r2SCAN shifted to the HSE06 gap run on Li2GeSe3 (Cc) finished: n(0) = 2.33, clamped-ion dielectric permittivity ε(∞) = 5.43, n(589 nm) = 2.55, Δn(λ → ∞) = 0.075, birefringence at 589 nm = 0.194, lowest photon energy with direct absorption coefficient α_dir ≥ 1 μm⁻¹ = 2.24 eV
r2SCAN shifted to the HSE06 gap run on ferruccite (NaBF4) (Cmcm) finished: n(0) = 1.32, clamped-ion dielectric permittivity ε(∞) = 1.74, n(589 nm) = 1.32, Δn(λ → ∞) = 0.005, birefringence at 589 nm = 0.005, Abbe value = 160; vs experiment: refractive index = 1.3068 (orthorhombic, at 589 nm, greatest principal value)
r2SCAN shifted to the HSE06 gap run on HgMn(SCN)₄ (I4̄, tetragonal) finished: n(0) = 1.98, clamped-ion dielectric permittivity ε(∞) = 3.92, n(589 nm) = 2.06, Δn(λ → ∞) = 0.225, birefringence at 589 nm = 0.270, Abbe value = 16
r2SCAN+rVV10 shifted to the HSE06 gap run on C₁₀H₁₀AgN₃O₅ (P1̄, triclinic) finished: n(0) = 1.78, clamped-ion dielectric permittivity ε(∞) = 3.18, n(589 nm) = 1.83, Δn(λ → ∞) = 0.279, birefringence at 589 nm = 0.307, Abbe value = 23
r2SCAN shifted to the HSE06 gap run on Hf₂MoO₄(PO₄)₂ (Pbcn, orthorhombic) finished: n(0) = 1.75, clamped-ion dielectric permittivity ε(∞) = 3.08, n(589 nm) = 1.78, Δn(λ → ∞) = 0.016, birefringence at 589 nm = 0.020, Abbe value = 35
r2SCAN shifted to the HSE06 gap run on Rb₂LiNd(BO₃)₂ (Pbcm, orthorhombic) finished: n(0) = 1.66, clamped-ion dielectric permittivity ε(∞) = 2.76, n(589 nm) = 1.68, Δn(λ → ∞) = 0.021, birefringence at 589 nm = 0.022, Abbe value = 58
r2SCAN+rVV10 shifted to the HSE06 gap run on Rb3CeTb2S6 (C2/m) finished: n(0) = 2.00, clamped-ion dielectric permittivity ε(∞) = 4.00, n(589 nm) = 2.05, Δn(λ → ∞) = 0.078, birefringence at 589 nm = 0.090, Abbe value = 26
r2SCAN+rVV10 shifted to the HSE06 gap run on Cs3BrCl2 (P-3m1) finished: n(0) = 1.60, clamped-ion dielectric permittivity ε(∞) = 2.55, n(589 nm) = 1.62, Δn(λ → ∞) = 0.001, birefringence at 589 nm = 0.001, Abbe value = 44